Simulation summary

| compound | case | theory | remark | result |
|---|---|---|---|---|
| bare Si(111), with adatoms and rest atoms (2×2) | surface Si atom (bonded to 4 Si; level with the surface's top heavy atom; one of 3 alike) | HSE06 ΔSCF on r²SCAN+rVV10 geometries | the real surface's full reconstruction is left out | binding energy E$_{b}$ of the silicon 2p3/2 level with respect to the vacuum level on a scale anchored to one measured peak 104.71 eV; ΔBE(Si 2p3/2) vs. the substrate peak 0.60 eV |
| low-cristobalite SiO$_{2}$ (101) facet terminated by single silanols at 4.9/nm² | Si atom (in C4H11O2Si; bonded to 2 O and C, and to O of the surface) of the adsorbed product of the step O-Si(nPr)(OMe)2* + H2O → O-Si(nPr)(OH)(OMe)* + MeOH (earlier: Si(nPr)(OMe)3 binds at O-H and loses OMe as MeOH), adsorbed at an areal density of 0.61/nm² | r²SCAN ΔSCF on r²SCAN+rVV10 geometries | its lab check passed, but had no case like this; the product may have lower forms | Si 2p3/2 core ionization energy (relative to the vacuum level of the surface with no adsorbate, calibrated using one experimental peak) 107.78 eV; ΔBE(Si 2p3/2) vs. the substrate peak -0.86 eV; initial-state contribution to the Si 2p3/2 core-level shift relative to the substrate peak -0.80 eV; final-state term of ΔE$_{B}$(Si 2p3/2) relative to the substrate peak -0.06 eV |